When Se2S (C2) (temperature: 900, bands: hse06, carriers: electrons, doping: 19) is calculated with strained cells' stresses (r2SCAN), the P-wave modulus (AMSET input) is 22 GPa.
When α-SnO (temperature: 900, bands: hse06, carriers: electrons, doping: 19) is calculated with r2SCAN's bands fitted to HSE06's (with spin-orbit coupling), the band gap used in the calculation (HSE06 with spin-orbit coupling) is 0.61 eV.
We ran DFT (r2SCAN) on the (11-21) surface of Ta5Nb2 (P6/mmm) and found that its surface energy σ is 2.4 J/m2.
We ran DFT (r2SCAN) on CuGaS2(100) surface (Pna21) and found that its surface energy σ is 0.6 J/m2.
We ran DFT (r2SCAN) on HfGe2 (Fddd) and found that its magnetic moment is 0.0 Bohr magnetons per atom.
We ran r2SCAN+rVV10 on K5InSe4(012) surface (P21/m) and found that its surface energy σ is 0.3 J/m2.
We ran DFT (r2SCAN) on LuHO (P21/c) and found that its magnetic moment is 0.0 Bohr magnetons per atom.
We ran DFT (r2SCAN) on Ba2Nb3O9 (P-3m1) and found that its current spin polarisation (positive for majority spin) is 0.00 %, its smallest principal plasma frequency is 3.28 eV, its maximum directional plasma frequency ωp,max is 3.33 eV, its ρλ is 25.7 10⁻¹⁶ Ω m², its resistivity × electron MFP, best axis is 25.5 10⁻¹⁶ Ω m² and its product of bulk resistivity and mean free path along the least favourable axis is 26.3 10⁻¹⁶ Ω m².
We ran DFT (r2SCAN) on FeIr5 (Cmmm) and found that its largest local moment is 3.19 μB, its μ0M is 0.00 T, its abs((N_↑ − N_↓)/(N_↑ + N_↓)) at EF is 0.00 % and its energy by which FM order is favored over the best competing order is -102 meV per magnetic atom.
When ZnMnS2 (P-4m2) (temperature: 300) is calculated with r2SCAN+rVV10, the proportion of heat-carrying phonon scattering due to four-phonon interactions in an r2SCAN BTE calculation at 300 K is 26.0 % and the κ-weighted median phonon MFP (r2SCAN, BTE, 300 K) is 204.0 nm.
When RhTe2 (Pa-3) is calculated with DFT (r2SCAN), the intrinsic resistivity at 300 K is 46 uOhm cm.
When Zn4Ga5Al3O16 (Pmma) is calculated with DFT (r2SCAN), the magnetic moment is 0.0 Bohr magnetons per atom.